BiGaSbO6 [P-31c] / DFT (r2SCAN) / T_vis of a 10 nm film: 70 % / spectral width of the hyperbolic regime: 0.06 eV / average interband ε₂ between 800 and 2500 nm: 0.36